compound & space group & system & functional & remark & result \\
\hline
freestanding (001)-oriented ZrO$_2$ thin film 6 cation layers thick, cut from the ferroelectric orthorhombic Pca2_1 phase & - & polar c axis, 1×2 cell, 2 OH⁻ on the P+ face and 2 H⁺ on the P− face, 2 Sc_Zr + 1 V_O per 53 Å² cell, Sc in the outermost cation layer of the P− face & r2SCAN+rVV10 & not checked against measurements; sensitive to the arrangement of H & change in E$_{vac}$(positive polar face) − E$_{vac}$(negative polar face) due to doping 0.04 eV \\
HF$_2$⁻-induced splitting of the Si–N bond of the water-solvated silicon nitride cluster Si(OH)$_3$-NH$_2$ & - & 1 further explicit water, [etchant] = 1 M, associative path, not the lowest found & LC-ωPBE-D3(BJ)/SMD//B3LYP-D4 & this method missed its lab check; with so few waters the barrier may be far off; ωB97M-V's Si-N barriers are far below those from measured etch rates & overall free-energy barrier ΔG‡ (25 °C, largest climb from the reactants or any earlier minimum) 52.4 kJ mol⁻¹ \\
cubic diamond (carbon) & - & complex of substitutional N and substitutional O, charge 0, spin 1/2, about Cs symmetry, nucleus: C with 4 C at 1.53 to 1.55 Å, 2.33 Å from the atom with the most spin & r2SCAN on HSE06 geometries & - & atomic spin population (Voronoi partitioning) 0.027 electrons \\
In diffusion along the coincidence interface of Cu(111) with N-terminated WC-type TaN(0001) & - & matched at 4:3 surface cells, rotated by 30°, TaN strained by -0.6% and -0.6% & r2SCAN meta-GGA & this method missed its lab check; an idealized interface & energy barrier for migration along [$\bar{1}$01] of the pair formed by In on a Cu site and a Cu vacancy 0.75 eV; energy barrier for migration along [1$\bar{2}$1] of the pair formed by In on a Cu site and a Cu vacancy 0.75 eV \\
amorphous In-Zn oxide (In:Zn = 1:2) & - & In atom (bonded to 5 O; 3.98 Å from the defect) at an O vacancy holding one H (charge +1; as H on metal; the missing O was bonded to 1 In and 3 Zn; nearest metals Zn at 1.9 Å, Zn at 1.9 Å, In at 2.4 Å, Zn at 2.8 Å and In at 3.0 Å) & HSE06 on r2SCAN geometries & such values missed their lab check, which had only other elements; a learned potential made the glass; includes a lasting rearrangement of the glass & ¹¹⁵In NMR quadrupolar coupling parameter C_Q 238 MHz \\
decomposition of chemisorbed or physisorbed CH$_3$CH$_2$CCH to surface-bound CH$_3$CH$_2$CC and H on Co/Si-terminated CoSi$_2$(110) & - & - & rev-vdW-DF2 & - & r(C···H) of the scissile bond in the transition structure 1.59 Å; abs(ν$_{imag}$) at the TS, rigid slab 1232 1/cm; transition-state net Bader charge of the adsorbate -1.51 e; ZPE correction to the forward barrier -0.21 eV \\
a-In–Ga–Zn–O with cation ratio In:Ga:Zn = 1:3:6 & - & Zn atom (bonded to 4 O; 2.57 Å from the defect) at interstitial H (charge -1; as a hydroxyl; nearest metals Zn at 2.6 Å, Zn at 2.6 Å, Zn at 2.6 Å, Ga at 2.6 Å and Zn at 2.8 Å) & r2SCAN meta-GGA & not checked against measurements; a learned potential made the glass; it may ionize in a larger cell; metals trap two of the electrons, and in HSE06 such forms are almost never as stable as charge +1; includes a lasting rearrangement of the glass; without the cell's charged background, about 0.2 eV higher per unit of positive charge; with the core hole its sign may differ & initial-state zinc 1s core-electron binding energy minus its mean value in the film without defects 0.51 eV; change in the atom's initial-state Zn 1s binding energy on introducing the defect 0.05 eV \\
an interstitial O2 molecule in amorphous Ga-Zn oxide (Ga:Zn = 2:1) & - & at a site beside a void where it rests at charge 0 as a triplet O2 molecule, with O bonded to no metal, and O bonded to no metal & DD-PBE0 & a learned potential made the glass; not checked against measurements, and a related check on crystals missed; one site in one model & (0/-2) level's depth below the conduction band minimum 1.60 eV; (0/-1) level's depth below the conduction band minimum 1.44 eV; (-1/-2) level's depth below the conduction band minimum 1.76 eV \\
product complex for the gas-phase ligand-exchange reaction TaH$_2$I$_3$ + AlH$_3$ → TaH$_3$I$_2$ + AlH$_2$I & - & singlet state & ωB97X-D3(BJ) & - & S − ΣS(free reactants) at 298 K, 1 bar -147.5 J/(mol K); length of the additional Ta-Al bond between the two reactants 2.74 Å; Ta–Al Mayer BO (additional inter-reactant bond) 0.49; length of the additional Ta-H bond between the two reactants 1.87 Å; Ta–H Mayer BO (additional inter-reactant bond) 0.49; length of the additional H-Al bond between the two reactants 1.70 Å \\
monoclinic HfO2 & P21/c & Sr on Hf's site next to Ta on Hf's site, in its lowest form at each charge & r2SCAN meta-GGA & not checked against measurements & V$_{rel}$ (q = 0) 9.9 Å3 \\
P on Si's site near the interface of SiO2 on Si0.75Ge0.25(001) strained to Si & - & 1.1 Å into the amorphous SiO2 from interface 1, at a site bonded to 4 O & TASK & one site in one model; the same calculation in HSE06 missed its lab check & effective electron correlation energy, U_eff, of the defect in charge state 0 -1.73 eV \\
Ir(hfac)(CO)$_2$ + Si$_2$H$_6$ → Ir(SiH$_3$)$_2$(hfac)(CO)$_2$ (gas phase, oxidative addition) & - & hfac: hexafluoroacetylacetonate & ωB97M-V//ωB97X-D3(BJ) & - & Eckart tunneling correction factor for the highest transition state at 100 °C 1; Eckart tunneling correction factor for the highest transition state at 200 °C 1; Eckart tunneling correction factor for the highest transition state at 300 °C 1; Eckart tunneling correction factor for the highest transition state at 400 °C 1 \\
niobium metal & Im$\bar{3}$m & He interstitial at the 1/2⟨111⟩ screw dislocation, 1/2⟨111⟩ dislocation, line along ⟨111⟩, one defect every 8.5 Å along the dislocation & DFT (PBEsol) & the same calculation in r2SCAN missed its lab check in other metals; only the best place tried, as it's hardly bound or is repelled & defect–dislocation binding energy, positive for attraction -0.01 eV \\
monolayer of MoS2, then modified (S replaced by 2 O: 5.7 per nm²) & - & recoil ejection of SO2 from the surface, SO$_2$ launched outward along the surface normal with 1.678 eV, all its atoms at one velocity, 2 S-O surface bonds, S 0.71 Å below the highest atom, 1.40 nm² cell at 0 K, single run, the outgoing fragment being the kicked atoms with any ligands still hanging on, minus any that broke away & r2SCAN molecular dynamics & may be off, as the trajectory didn't conserve energy well & Δz(t = 596.02 fs) of the outgoing fragment 3.51 Å \\
MeCp adsorbed on Si-terminated HfSi(210) (axes b < c < a) & - & - & r2SCAN+rVV10//rev-vdW-DF2 & the same calculation in rev-vdW-DF2 missed its lab check & ΔE$_f$ [CH$_4$(g)/H$_2$(g) reference] 5.65 eV \\
reaction TiO(CH3CH(CH3)O)3* → Ti(CH3CH(CH3)O)3* + O* on N/Ti-terminated TiN(100) & - & - & rev-vdW-DF2 & this method puts whole depositions too far uphill & reaction energy for separately adsorbed reactants and products 1.89 eV \\
(0001)-oriented wurtzite Al$_{0.67}$Sc$_{0.33}$N between shorted (110)-oriented tungsten electrodes & - & 8 cation planes thick, ordered alloy with zigzag chains of the rarer cation, bcc W strained to fit the film, abrupt single-domain model, with 2/3 N added for each outermost cation at its top interface, polarized away from the top interface, planes counted from the interface that the polarization points away from & r2SCAN+rVV10 & not checked against measurements; an electrode reconstructed & mean net Bader charge on the cations of cation layer 7 2.23 e; mean net Bader charge on the cations of cation layer 8 2.10 e \\
gold & Fm$\bar{3}$m & vacancy-mediated migration of W, occupying the Au lattice site, associated with a missing Au atom & r2SCAN meta-GGA & not checked against measurements & migration energy for three-dimensional diffusion 1.48 eV; energy of the highest solute–vacancy exchange transition state above the lowest-energy solute–vacancy pair 1.48 eV; solute–vacancy binding energy (positive = attractive) 0.08 eV \\
SiO$_2$ on (111) silicon & - & Si atom (bonded to 4 O at 1.59 to 1.75 Å; 2.3 Å from the defect's centre; 1.8 Å into the amorphous SiO2 from the interface) at interstitial H (charge +1; 1.4 Å into the amorphous SiO2 from the interface) in a stack & HSE06 hybrid DFT & one small model of the interface & q$_{IAO}$(Si) in the ground state 1.84 e \\
protolytic elimination of HCl from BCl$_2$I + HI to form BClI$_2$ in the gas phase & - & - & ωB97M-V//ωB97X-D3(BJ) & this method missed its lab check on activation energies & ΔH‡(298 K) relative to separated reactants on the singlet surface 106.7 kJ mol⁻¹ \\
bare (10$\bar{1}$0) surface of GaN & - & ordered monolayer of the phosphonic acid C11H25O3P (R-PO(OH)2 → RPO3H* + H*, R = undecyl, H* on a surface anion), areal density 4.06 nm⁻², 2-molecule supercell & optB88-vdW on rev-vdW-DF2 geometries & this kind of calculation missed its lab check; such changes were mostly too negative; protons moved, so the layer isn't quite the equation's product & Φ$_{coated}$ − Φ$_{uncoated}$ (step in E$_{vac}$ at zero band bending) 0.51 eV \\
zinc-blende SiGe & F$\bar{4}$3m & complex of P on the Si site and a Si vacancy, ordered-alloy cell, N↑ − N↓ equivalent to 0 μB with defect charge +1 and 1 μB with defect charge 0 & HSE06 hybrid DFT & the same atoms are lower as another defect; the spin is unsure & generalized coordinate change ΔQ, charge states +1/0 2.54 amu^½ Å; maximum displacement of any atom between the q = +1 and q = 0 geometries 0.14 Å \\
α-cristobalite SiO$_2$(101) slab terminated with F at an areal density of 4.9 nm⁻² & - & etch step (*O)3SiF + CF3(g) → (*O)2SiF(CF3) + *O• (CF3• breaking the Si-O back bond, from the Si side), simulation box with 1.63 nm² in-plane area & HSE06-D3(BJ)//r2SCAN+rVV10 with a ωB97M-V cluster correction & not checked against measurements & adsorption energy of the pre-reaction complex (negative if exothermic) -0.15 eV; energy of reaction (infinitely separated reactants to product) 2.23 eV \\
bare (111)-oriented Rh & - & band of the in-plane vibration of H bonded to three Rh (the lower in wavenumber of 2 such; one mode per cell) at the reacting site after the step SiH2Cl* → SiH2* + Cl* (earlier: SiH2Cl2 dissociates at its bond to Cl), computational cell 1.0 nm² in area & r2SCAN+rVV10 & such values missed their lab check in r2SCAN+rVV10; the product may have lower forms & harmonic normal-mode frequency 569 1/cm; harmonic frequency ω of the deuterated analog (D for H) 405 1/cm \\
gaseous S(OtBu)2 & - & name: bis(tert-butoxo)sulfur & binary-encounter-Bethe (BEB) theory on Hartree-Fock orbitals with an ωB97M-V threshold & not checked against measurements & k$_{iz}$ (Maxwellian, T$_e$ = 2 eV) 6e-16 m³/s; k$_{iz}$ (Maxwellian, T$_e$ = 3 eV) 4.4e-15 m³/s; k$_{iz}$ (Maxwellian, T$_e$ = 5 eV) 2.9e-14 m³/s; k$_{iz}$ (Maxwellian, T$_e$ = 10 eV) 1.7e-13 m³/s \\
alpha-aluminium oxide & R$\bar{3}$c & complex of C on the Al site and Hf on the Al site, charge +1, spin 1/2, about C3 symmetry, nucleus: O with 1 C at 1.39 Å and 3 Al at 1.96 to 2.21 Å, 1.39 Å from the atom with the most spin, mean of 3 alike & r2SCAN on HSE06 geometries & this charge is never the stable one & electric quadrupole interaction constant eQV_zz/h of O-17 -9.24 MHz; atomic spin population (Voronoi partitioning) 0.061 electrons \\
gaseous SnH2(NMe2) & - & name: (dimethylamido)dihydridotin & G0W0@ωB97X-D3(BJ)//ωB97X-D3(BJ) & not checked against measurements & binding energy of occupied level 13 counted down from the HOMO, degenerate levels counted once 15.5 eV; binding energy of occupied level 14 counted down from the HOMO, degenerate levels counted once 16.7 eV; binding energy of occupied level 15 counted down from the HOMO, degenerate levels counted once 17.0 eV; binding energy of occupied level 16 counted down from the HOMO, degenerate levels counted once 20.2 eV; binding energy of occupied level 17 counted down from the HOMO, degenerate levels counted once 23.0 eV; binding energy of occupied level 18 counted down from the HOMO, degenerate levels counted once 27.4 eV \\
elementary step SiH$_3$Cl* → SiH$_3$* + Cl* on the Si termination of tetragonal WSi$_2$(112) at 16.9 nm⁻² F precoverage & - & slab area 1.24 × 10⁻¹⁴ cm² per cell & optB88-vdW//rev-vdW-DF2 & the same calculation in rev-vdW-DF2 missed its lab check on clean surfaces' barriers; the layer has a lower arrangement that the search missed; the surface itself rearranges; the layer rearranges into a higher form than its reference, and a lower one may exist; may include a further rebuilding of the surface; it binds differently on the clean surface & ΔE$_{TS}$ relative to the clean surface (gas-phase reference for both) 3.74 eV \\
ZrCl$_4$ on AlN(10$\bar{1}$0) with NH$_2$ on all top Al sites and H on all top N sites, one per site & - & molecular adsorption, coverage 1.08 nm⁻² & r2SCAN+rVV10 & - & Bader charge on the adsorbate (net, positive for electron loss) -0.17 e; adsorption-induced vacuum level shift 2.15 eV \\
InSb (F-43m) with Hg on 3.12% of the In sites (4.5×10²⁰ cm⁻³) & - & periodic array of neutral dopants, at the undoped r2SCAN+rVV10 lattice, no spin-orbit coupling & TASK on r2SCAN geometries & not checked against measurements & Fermi level depth below the valence band maximum (undoped host, rigid-band approximation, same hole concentration) 0.210 eV; rigid-band DOS at E$_F$ of the host at the same p-type carrier concentration 3.4e+21 per eV per cm³ \\
zirconium disilicide & Cmcm & Mo on the Si site, most stable of the symmetry-inequivalent sites & r2SCAN meta-GGA & - & q$_{Bader}$(Mo) -0.13 e; μ(Mo) 0 μ_B; relaxation volume 5.7 Å3; nearest Mo–Si separation 2.63 Å; nearest Mo–Zr separation 2.75 Å \\
initially clean Al(100) surface with Cl at a coverage of 18.9 × 10¹⁴ cm⁻² & - & recoil ejection of AlCl2 from the surface, kick along the outward normal to the group AlCl2 as a whole, which has 2 Al-Cl bonds to the surface and whose Al lies 1.30 Å below the highest atom, 1.27 nm² cell at 0 K, one trajectory after a recoil of 2.353 eV, the departing fragment being the kicked atoms with any ligands that hung on them, less any that have broken away & r2SCAN molecular dynamics & may be off, as the trajectory didn't conserve energy well & out-of-plane kinetic energy of the departing fragment at 27.34 fs 1.71 eV; out-of-plane kinetic energy of the departing fragment at 58.51 fs 0.86 eV; out-of-plane kinetic energy of the departing fragment at 105.25 fs 0.32 eV; out-of-plane kinetic energy of the departing fragment at 362.38 fs 0.03 eV; out-of-plane kinetic energy of the departing fragment at 557.17 fs 0.06 eV; out-of-plane kinetic energy of the departing fragment at 716.89 fs 0.06 eV \\